First-principles data

At the HSE06 hybrid DFT level, the (001) surface of BaNiSb in P213 (13.6 Å film) shows an E_vac − E_F of 3.19 eV. At the r2SCAN meta-GGA level, the (110) face of Ti-Pd-Ga-Bi compound Ti2Pd2GaBi in I-42d (6.5 Å thick film) shows an E_vac − E_F of 4.13 eV.